Calculated properties

formula & case & theory & remark & result \\
\hline
amorphous multicomponent oxide with In, Ga and Zn cations in a mole ratio of 5:1:6 & 9 O atoms (those within 4 Å of the defect) at an O vacancy holding one H (charge +1; as H on metal; the missing O was bonded to 1 In, 1 Ga and 1 Zn; nearest metals Zn at 1.8 Å, Ga at 2.0 Å, In at 2.7 Å, Zn at 3.3 Å and Zn at 3.4 Å) & DFT-r2SCAN & not checked against measurements; a learned potential made the glass; without the cell's charged background, about 0.2 eV higher per unit of positive charge & mean initial-state chemical shift in O 1s binding energy with respect to the same sites in the defect-free host 0.00 eV \\
La-doped HfO2/SiO2 on Si(001) & model's 5 O atoms bonded to one Hf, one La and one Si in the amorphous HfO2 in a stack & PBEsol on HSE06 geometries & atoms' shifts narrowly missed their lab check; one small model of the interface; includes this model's interface dipole & mean initial-state O 1s chemical shift referenced to the average binding energy in the interior of the amorphous SiO$_2$ on the upper channel surface -0.45 eV; lowest oxygen 1s binding-energy shift without final-state effects, measured from the mean line position inside the amorphous SiO$_2$ on the channel's upper surface -0.94 eV; highest O 1s binding energy shift neglecting final-state effects, measured from the average line inside the amorphous SiO$_2$ atop the channel -0.10 eV \\
amorphous Al$_2$O$_3$ film on amorphous InGa$_3$Zn$_2$O$_8$ & model's 2 O atoms bonded to two Al and one In in the amorphous Al2O3 in a stack & PBEsol on HSE06 geometries & atoms' shifts narrowly missed their lab check; one small model of the interface; includes this model's interface dipole & average initial-state O 1s core-level shift relative to the mean binding energy inside the amorphous InGa$_3$Zn$_2$O$_8$ -0.71 eV; lowest initial-state contribution to the oxygen 1s chemical shift from the mean peak position inside the amorphous InGa$_3$Zn$_2$O$_8$ -0.75 eV; maximum initial-state O 1s core-level shift relative to the mean line inside the amorphous InGa$_3$Zn$_2$O$_8$ -0.67 eV \\
amorphous multicomponent oxide with In, Ga and Zn cations in a mole ratio of 1:3:6 & 84 O atoms, quenched, defect-free, sample ID 4 & DFT-r2SCAN & not checked against measurements; a learned potential made the glass & average initial-state O 1s XPS chemical shift from the overall mean binding energy for the 11 atoms coordinated to 1 In, 1 Ga and 2 Zn -0.01 eV; mean initial-state O 1s core-level shift (CLS) of the 4 sites with 1 In and 2 Zn nearest neighbours, relative to the mean binding energy of all O sites -0.51 eV; mean initial-state O 1s core-level shift (CLS) of the 4 sites with 1 In and 3 Zn nearest neighbours, relative to the mean binding energy of all O sites -0.19 eV; average initial-state chemical shift in O 1s binding energy for the 6 sites that are 4-fold coordinated by zinc, referenced to the mean over all oxygen sites 0.08 eV \\
single-layer WSe$_2$ with an amorphous Al$_2$O$_3$ overlayer & model's 2 O atoms bonded to one Al and one H in the amorphous Al2O3 in a stack & PBEsol on HSE06+D3(BJ) geometries & atoms' shifts narrowly missed their lab check; one small model of the interface & average initial-state O 1s core-level shift relative to the mean binding energy inside the amorphous Al$_2$O$_3$ -0.29 eV; lowest initial-state contribution to the oxygen 1s chemical shift from the mean peak position inside the amorphous Al$_2$O$_3$ -0.37 eV; maximum initial-state O 1s core-level shift relative to the mean line inside the amorphous Al$_2$O$_3$ -0.20 eV \\
am-InGaZnO$_4$ & 12 O atoms (those within 4 Å of the defect) at interstitial H (charge -1; as H on metal; nearest metals In at 1.8 Å, In at 2.0 Å, Ga at 2.7 Å, Zn at 2.7 Å and Zn at 3.0 Å) & DFT-r2SCAN & not checked against measurements; a learned potential made the glass; usually not the lowest form at this charge; includes a lasting rearrangement of the glass; without the cell's charged background, about 0.2 eV higher per unit of positive charge & mean initial-state chemical shift in O 1s binding energy with respect to the same sites in the defect-free host 0.00 eV \\
amorphous In2O3 & 11 O atoms (those within 4 Å of the defect) at an O vacancy (charge +2; the missing O was bonded to 3 In; nearest metals In at 2.2 Å, In at 2.6 Å, In at 2.7 Å, In at 3.4 Å and In at 3.7 Å) & DFT-r2SCAN & not checked against measurements; a learned potential made the glass; includes a lasting rearrangement of the glass; without the cell's charged background, about 0.2 eV higher per unit of positive charge & mean initial-state chemical shift in O 1s binding energy with respect to the same sites in the defect-free host 0.27 eV \\
amorphous multicomponent oxide with In, Ga and Zn cations in a mole ratio of 5:1:3 & 11 O atoms (those within 4 Å of the defect) at interstitial H (charge -1; as H on metal; nearest metals In at 1.8 Å, Zn at 1.9 Å, In at 2.7 Å, Zn at 2.8 Å and Zn at 3.6 Å) & DFT-r2SCAN & not checked against measurements; a learned potential made the glass; usually not the lowest form at this charge; without the cell's charged background, about 0.2 eV higher per unit of positive charge & mean initial-state chemical shift in O 1s binding energy with respect to the same sites in the defect-free host -0.24 eV \\
a-InGaO (In:Ga = 1:1) & 14 non-hydroxyl O atoms (those within 4 Å of the defect) at interstitial H (charge +1; as a hydroxyl; nearest metals In at 2.7 Å, In at 2.7 Å, In at 2.9 Å, Ga at 2.9 Å and In at 3.0 Å) & DFT-r2SCAN & not checked against measurements; a learned potential made the glass; without the cell's charged background, about 0.2 eV higher per unit of positive charge & mean initial-state chemical shift in O 1s binding energy with respect to the same sites in the defect-free host 0.01 eV \\
amorphous multicomponent oxide with In, Ga and Zn cations in a mole ratio of 3:1:1 & 98 O atoms, quenched, defect-free, sample ID 3 & DFT-r2SCAN & not checked against measurements; a learned potential made the glass & mean initial-state O 1s core-level shift (CLS) of the 14 sites with 2 In and 1 Ga nearest neighbours, relative to the mean binding energy of all O sites -0.04 eV; average initial-state O 1s XPS chemical shift from the overall mean binding energy for the 9 atoms coordinated to 2 In, 1 Ga and 1 Zn 0.33 eV; mean initial-state O 1s core-level shift (CLS) of the 6 sites with 2 In and 2 Zn nearest neighbours, relative to the mean binding energy of all O sites -0.13 eV; average initial-state chemical shift in O 1s binding energy for the 11 sites that are 3-fold coordinated by indium, referenced to the mean over all oxygen sites -0.25 eV; mean initial-state O 1s core-level shift (CLS) of the 6 sites with 3 In and 1 Ga nearest neighbours, relative to the mean binding energy of all O sites 0.15 eV; mean initial-state O 1s core-level shift (CLS) of the 13 sites with 3 In and 1 Zn nearest neighbours, relative to the mean binding energy of all O sites 0.04 eV \\
monoclinic HfO$_2$(010) slab contacted on both sides by TiN(001), with a surplus of 7.5 O atoms nm⁻² & model's 6 O atoms bonded to two Hf and two Ti in the monoclinic HfO2(010) in a stack & PBEsol on r2SCAN geometries & atoms' shifts narrowly missed their lab check; one small model of the interface; the shift's zero is unsure by a few tenths of an eV & mean ΔE$_B$(O 1s) (initial state, relative to mean E$_B$ at 3–5.5 Å from the metal in monoclinic HfO$_2$(010)) 0.05 eV; minimum initial-state O 1s core-level shift relative to the mean line position 3 to 5.5 Å from the metal in monoclinic HfO$_2$(010) -0.18 eV; max. initial-state O 1s BE shift vs. the mean line in m-HfO$_2$(010) 3–5.5 Å from the metal 0.19 eV \\
amorphous multicomponent oxide with In, Ga and Zn cations in a mole ratio of 1:1:2 & 90 O atoms, quenched, defect-free, sample ID 4 & DFT-r2SCAN & not checked against measurements; a learned potential made the glass & mean initial-state O 1s core-level shift (CLS) of the 6 sites with 2 Ga and 1 Zn nearest neighbours, relative to the mean binding energy of all O sites 0.03 eV; mean initial-state O 1s core-level shift (CLS) of the 8 sites with 1 Ga and 2 Zn nearest neighbours, relative to the mean binding energy of all O sites -0.24 eV; mean initial-state O 1s core-level shift (CLS) of the 6 sites with 1 Ga and 3 Zn nearest neighbours, relative to the mean binding energy of all O sites -0.02 eV; mean initial-state O 1s core-level shift (CLS) of the 4 sites with 2 In and 1 Ga nearest neighbours, relative to the mean binding energy of all O sites -0.07 eV; mean initial-state O 1s core-level shift (CLS) of the 11 sites with 2 In and 2 Zn nearest neighbours, relative to the mean binding energy of all O sites 0.08 eV; mean initial-state O 1s core-level shift (CLS) of the 5 sites with 3 In and 1 Zn nearest neighbours, relative to the mean binding energy of all O sites 0.22 eV \\
a-GaZnO (Ga:Zn = 1:2) & 20 non-hydroxyl O atoms (those within 4 Å of the defect) at an O vacancy holding two H (charge +2; as one H on metal and a hydroxyl; the missing O was bonded to 2 Ga and 1 Zn; nearest metals Ga at 1.8 Å, Ga at 1.9 Å, Zn at 2.3 Å, Zn at 2.7 Å and Zn at 3.6 Å) & DFT-r2SCAN & not checked against measurements; a learned potential made the glass; without the cell's charged background, about 0.2 eV higher per unit of positive charge & mean initial-state chemical shift in O 1s binding energy with respect to the same sites in the defect-free host 0.28 eV \\
amorphous multicomponent oxide with In, Ga and Zn cations in a mole ratio of 2:1:2 & 12 O atoms (those within 4 Å of the defect) at an O vacancy (charge 0; the missing O was bonded to 2 In, 1 Ga and 1 Zn; nearest metals Zn at 1.5 Å, In at 1.9 Å, Ga at 2.5 Å, In at 2.6 Å and Zn at 3.1 Å) & DFT-r2SCAN & not checked against measurements; a learned potential made the glass & mean initial-state chemical shift in O 1s binding energy with respect to the same sites in the defect-free host 0.03 eV \\
amorphous Ga-Zn oxide (Ga:Zn = 1:5) & 10 O atoms (those within 4 Å of the defect) at an O vacancy (charge +2; the missing O was bonded to 4 Zn; nearest metals Zn at 1.9 Å, Zn at 2.4 Å, Zn at 2.7 Å, Zn at 2.8 Å and Ga at 3.1 Å) & DFT-r2SCAN & not checked against measurements; a learned potential made the glass; includes a lasting rearrangement of the glass; without the cell's charged background, about 0.2 eV higher per unit of positive charge & mean initial-state chemical shift in O 1s binding energy with respect to the same sites in the defect-free host 0.23 eV \\
amorphous In-Zn oxide (In:Zn = 1:1) & 12 O atoms (those within 4 Å of the defect) at an O vacancy (charge +2; the missing O was bonded to 3 In and 1 Zn; nearest metals Zn at 2.1 Å, In at 2.4 Å, In at 2.6 Å, In at 2.7 Å and Zn at 2.8 Å) & DFT-r2SCAN & not checked against measurements; a learned potential made the glass; without the cell's charged background, about 0.2 eV higher per unit of positive charge & mean initial-state chemical shift in O 1s binding energy with respect to the same sites in the defect-free host 0.18 eV \\
amorphous multicomponent oxide with In, Ga and Zn cations in a mole ratio of 2:1:1 & 11 non-hydroxyl O atoms (those within 4 Å of the defect) at interstitial H (charge +1; as a hydroxyl; nearest metals In at 2.6 Å, In at 2.8 Å, In at 2.8 Å, In at 3.0 Å and Ga at 3.1 Å) & DFT-r2SCAN & not checked against measurements; a learned potential made the glass; without the cell's charged background, about 0.2 eV higher per unit of positive charge & mean initial-state chemical shift in O 1s binding energy with respect to the same sites in the defect-free host 0.10 eV \\
a-InGaO (In:Ga = 1:5) & 17 O atoms (those within 4 Å of the defect) at an O vacancy holding two H (charge 0; as two H on metals; the missing O was bonded to 1 In and 3 Ga; nearest metals Ga at 2.1 Å, Ga at 2.1 Å, In at 2.3 Å, Ga at 2.8 Å and In at 3.5 Å) & DFT-r2SCAN & not checked against measurements; a learned potential made the glass & mean initial-state chemical shift in O 1s binding energy with respect to the same sites in the defect-free host -0.12 eV \\
amorphous multicomponent oxide with In, Ga and Zn cations in a mole ratio of 1:1:4 & 12 O atoms (those within 4 Å of the defect) at interstitial H (charge -1; as H on metal; nearest metals Zn at 1.7 Å, In at 1.9 Å, Zn at 2.5 Å, In at 2.9 Å and Zn at 3.2 Å) & DFT-r2SCAN & not checked against measurements; a learned potential made the glass; usually not the lowest form at this charge; without the cell's charged background, about 0.2 eV higher per unit of positive charge & mean initial-state chemical shift in O 1s binding energy with respect to the same sites in the defect-free host 0.00 eV \\
HfO$_2$ (amorphous) contacted on both sides by Ti$_3$AlC(001) & model's 48 O atoms bonded to four Hf in the amorphous HfO2 in a stack & PBEsol on r2SCAN geometries & atoms' shifts narrowly missed their lab check; one small model of the interface; the stack's own moments are left out; the shift's zero is unsure by a few tenths of an eV & O 1s ΔBE (initial state, mean) vs. the a-HfO$_2$ average at 3–5.5 Å from the metal 0.19 eV; min. initial-state O 1s BE shift vs. the mean BE in a-HfO$_2$, 3–5.5 Å from the metal -0.44 eV; highest O 1s binding energy shift in the initial-state approximation, relative to the average binding energy in amorphous HfO$_2$ at 3–5.5 Å from the metal 0.74 eV \\
amorphous La$_2$O$_3$ film on amorphous HfO$_2$ & model's 8 O atoms bonded to two Hf and two La in the amorphous HfO2 in a stack & PBEsol on HSE06 geometries & atoms' shifts narrowly missed their lab check; one small model of the interface; includes this model's interface dipole & average initial-state O 1s core-level shift relative to the mean binding energy inside the amorphous La$_2$O$_3$ 0.76 eV; lowest initial-state contribution to the oxygen 1s chemical shift from the mean peak position inside the amorphous La$_2$O$_3$ 0.59 eV; maximum initial-state O 1s core-level shift relative to the mean line inside the amorphous La$_2$O$_3$ 1.02 eV \\
amorphous multicomponent oxide with In, Ga and Zn cations in a mole ratio of 3:1:2 & 13 O atoms (those within 4 Å of the defect) at an O vacancy holding one H (charge +1; as H on metal; the missing O was bonded to 2 In and 2 Zn; nearest metals Zn at 1.8 Å, In at 2.1 Å, In at 2.5 Å, Zn at 2.6 Å and In at 3.1 Å) & DFT-r2SCAN & not checked against measurements; a learned potential made the glass; without the cell's charged background, about 0.2 eV higher per unit of positive charge & mean initial-state chemical shift in O 1s binding energy with respect to the same sites in the defect-free host 0.05 eV \\
am-Ga$_2$O$_3$ & 11 O atoms (those within 4 Å of the defect) at interstitial H (charge -1; as H on metal; nearest metals Ga at 1.6 Å, Ga at 2.4 Å, Ga at 2.6 Å, Ga at 2.9 Å and Ga at 2.9 Å) & DFT-r2SCAN & not checked against measurements; a learned potential made the glass; the structure isn't a minimum in HSE06; usually not the lowest form at this charge; without the cell's charged background, about 0.2 eV higher per unit of positive charge & mean initial-state chemical shift in O 1s binding energy with respect to the same sites in the defect-free host -0.03 eV \\
a-InZnO (In:Zn = 1:2) & 13 O atoms (those within 4 Å of the defect) at an O vacancy holding one H (charge +1; as H on metal; the missing O was bonded to 2 In and 2 Zn; nearest metals Zn at 2.0 Å, Zn at 2.1 Å, In at 2.1 Å, In at 2.4 Å and Zn at 3.4 Å) & DFT-r2SCAN & not checked against measurements; a learned potential made the glass; without the cell's charged background, about 0.2 eV higher per unit of positive charge & mean initial-state chemical shift in O 1s binding energy with respect to the same sites in the defect-free host 0.21 eV \\
amorphous Al$_2$O$_3$ film on amorphous SiO$_2$ & model's 15 O atoms bonded to one Al and one Si in the amorphous SiO2 in a stack & PBEsol on HSE06 geometries & atoms' shifts narrowly missed their lab check; one small model of the interface; includes this model's interface dipole & average initial-state O 1s core-level shift relative to the mean binding energy inside the amorphous Al$_2$O$_3$ -0.48 eV; lowest initial-state contribution to the oxygen 1s chemical shift from the mean peak position inside the amorphous Al$_2$O$_3$ -0.96 eV; maximum initial-state O 1s core-level shift relative to the mean line inside the amorphous Al$_2$O$_3$ -0.03 eV \\
a-InZnO (In:Zn = 1:3) & 11 O atoms (those within 4 Å of the defect) at an O vacancy (charge +2; the missing O was bonded to 4 In; nearest metals In at 2.2 Å, In at 2.5 Å, In at 2.6 Å, In at 2.6 Å and Zn at 2.9 Å) & DFT-r2SCAN & not checked against measurements; a learned potential made the glass; without the cell's charged background, about 0.2 eV higher per unit of positive charge & mean initial-state chemical shift in O 1s binding energy with respect to the same sites in the defect-free host 0.31 eV \\
HfO$_2$ film on the In-terminated InAs(001) substrate & model's 48 O atoms bonded to three Hf in the amorphous HfO2 in a stack & PBEsol on HSE06 geometries & atoms' shifts narrowly missed their lab check; one small model of the interface & average initial-state O 1s core-level shift relative to the mean binding energy inside the amorphous HfO$_2$ -0.11 eV; lowest initial-state contribution to the oxygen 1s chemical shift from the mean peak position inside the amorphous HfO$_2$ -0.57 eV; maximum initial-state O 1s core-level shift relative to the mean line inside the amorphous HfO$_2$ 0.41 eV \\
amorphous In-Ga-Zn oxide (In:Ga:Zn = 1:3:2) & 13 O atoms (those within 4 Å of the defect) at an O vacancy holding one H (charge +1; as H on metal; the missing O was bonded to 1 In, 1 Ga and 1 Zn; nearest metals Zn at 1.8 Å, In at 2.2 Å, Ga at 2.7 Å, Zn at 3.3 Å and Zn at 3.7 Å) & DFT-r2SCAN & not checked against measurements; a learned potential made the glass; without the cell's charged background, about 0.2 eV higher per unit of positive charge & mean initial-state chemical shift in O 1s binding energy with respect to the same sites in the defect-free host 0.07 eV \\
amorphous multicomponent oxide with In, Ga and Zn cations in a mole ratio of 4:2:3 & 96 O atoms, quenched, defect-free, sample ID 5 & DFT-r2SCAN & not checked against measurements; a learned potential made the glass & average initial-state chemical shift in O 1s binding energy for the 6 sites that are 3-fold coordinated by indium, referenced to the mean over all oxygen sites -0.21 eV; mean initial-state O 1s core-level shift (CLS) of the 11 sites with 3 In and 1 Zn nearest neighbours, relative to the mean binding energy of all O sites -0.10 eV; average initial-state chemical shift in O 1s binding energy for the 5 sites that are 4-fold coordinated by indium, referenced to the mean over all oxygen sites 0.01 eV; mean initial-state O 1s core-level shift (CLS) of the 8 sites with 1 In and 2 Ga nearest neighbours, relative to the mean binding energy of all O sites 0.20 eV; average initial-state O 1s XPS chemical shift from the overall mean binding energy for the 5 atoms coordinated to 1 In, 1 Ga and 1 Zn -0.28 eV; average initial-state O 1s XPS chemical shift from the overall mean binding energy for the 6 atoms coordinated to 1 In, 1 Ga and 2 Zn 0.14 eV \\
amorphous Al2O3 on β-Ga2O3(-201) & model's 55 O atoms bonded to three Al in the amorphous Al2O3 in a stack & PBEsol on HSE06 geometries & atoms' shifts narrowly missed their lab check; one small model of the interface; the glass has partly ordered; includes this model's interface dipole & mean initial-state O 1s binding-energy shift (relative to the mean line inside the β-Ga2O3) -0.75 eV; lowest initial-state O 1s binding-energy shift (relative to the mean line inside the β-Ga2O3) -1.93 eV; highest initial-state O 1s binding-energy shift (relative to the mean line inside the β-Ga2O3) 0.13 eV \\
amorphous multicomponent oxide with In, Ga and Zn cations in a mole ratio of 1:2:1 & 11 non-hydroxyl O atoms (those within 4 Å of the defect) at interstitial H (charge -1; as a hydroxyl; nearest metals Ga at 2.5 Å, Ga at 2.6 Å, Zn at 2.6 Å, In at 2.8 Å and Ga at 2.8 Å) & DFT-r2SCAN & not checked against measurements; a learned potential made the glass; it may ionize in a larger cell; metals trap two of the electrons, and in HSE06 such forms are almost never as stable as charge +1; without the cell's charged background, about 0.2 eV higher per unit of positive charge & mean initial-state chemical shift in O 1s binding energy with respect to the same sites in the defect-free host -0.07 eV \\
amorphous multicomponent oxide with In, Ga and Zn cations in a mole ratio of 2:2:1 & 13 non-hydroxyl O atoms (those within 4 Å of the defect) at interstitial H (charge +1; as a hydroxyl; nearest metals Ga at 2.4 Å, Zn at 2.6 Å, In at 2.7 Å, Ga at 2.8 Å and In at 2.9 Å) & DFT-r2SCAN & not checked against measurements; a learned potential made the glass; without the cell's charged background, about 0.2 eV higher per unit of positive charge & mean initial-state chemical shift in O 1s binding energy with respect to the same sites in the defect-free host 0.06 eV \\